{"compound": "InAl₅Se₅S", "space_group": "Cm", "method": "r2SCAN+D3(BJ)", "volumetric mass density [g/cm3]": 3.739, "mean distance to the closest neighbouring atom [Å]": 2.414, "unit-cell edge length a [Å]": 16.53, "unit-cell parameter b [Å]": 3.757, "c lattice constant [Å]": 11.95, "β (conventional cell) [deg]": 126.0}
{"compound": "CoPt₃", "space_group": "Pm3̄m", "system": "Mo_{Pt} defect, 1/24 substitution", "method": "MACE-MPA-0 (machine-learned potential)", "substitutional energy [eV]": -0.47}
{"compound": "TiIr₆Rh", "space_group": "Fm3̄m", "system": "Fe_{Rh} defect, 1/4 substitution", "method": "HSE06", "remark": "doubtful", "net spin magnetisation per cell [μ_B]": 1.448}
{"compound": "GaPOS₃", "space_group": "P1", "method": "r2SCAN+D3(BJ)", "remark": "doubtful: it includes the strain energy of another functional's geometry", "formation energy per atom [eV atom⁻¹]": -0.97}